Ga3InS2Se2 [P3m1, No. 156], +2% [11-20] uniaxial strain; PBE+D3(BJ); calculated minimum direct band gap 0.695 eV
cinnabar-type HgSe [P3221], +1% biaxial strain in the (0001) plane; r2SCAN+D3(BJ); calculated minimum direct band gap 0.897 eV; vs measured: unstrained HgSe (F-43m): band gap = 0.0 eV (zero-gap material)
AlGaN5Sc3 [R3m, No. 160], cell parameters taken from Sc3InAlN5; r2SCAN+rVV10; calculated minimum direct band gap 1.960 eV
NbO5Ta [Pm, No. 6]; HSE06@PBE; calculated minimum direct band gap 4.255 eV
Ag2ClCuS3Te [Cm, No. 8]; DFT-PBE; calculated minimum direct band gap 1.028 eV
SSe7W4 [Cm, No. 8], -1% (001) biaxial strain; DFT-PBE; calculated minimum direct band gap 1.182 eV
Ga4AlAs5 [Imm2], -0.75% uniaxial strain along [100]; DFT-PBEsol; calculated minimum direct band gap 0.649 eV; vs measured: Al0.2Ga0.8As (alloy, F-43m): band gap = 1.76 eV (film, low temperature, -400 mV bias, photocurrent onset)
AlGaN2 [P4/mmm, No. 123]; HSEsol; calculated minimum direct band gap 3.561 eV
HfO8Si3 [Immm, No. 71]; PBE0@PBE; calculated minimum direct band gap 6.367 eV
SSe3SnZr [P3m1, No. 156], +2.4% biaxial strain in (0001), no Poisson relaxation; HSE06@PBE; calculated minimum direct band gap 1.853 eV
CeNiSn [P6_3/mmc, No. 194], under 0.5 GPa; WC (remark: doubtful: the gap is so narrow that the bands may be crossed or inverted); calculated minimum direct band gap 0.095 eV
aluminium nitride (AlN); PW91; calculated minimum direct band gap 4.211 eV; vs measured: band gap = 6.2 eV (wurtzite, 298 K)